{"formula": "rhombohedral MgCdTe₂ (magnesium cadmium telluride)", "sg": "R3m, no. 160", "case": "(11-20) facet, d_slab = 4.6 Å", "xc": "LDA", "IP [eV]": 5.89}
{"formula": "Sc5AlN6", "sg": "C2/m", "case": "(100) surface, 6.6 Å film", "xc": "HSE06+D3(BJ)", "IP [eV]": 3.75}